Calculations on trigonal Al2 Lu1 O6 Y1 (P-3m1, no. 164) with PBEsol yield a volume per atom of 11.5 A^3/atom.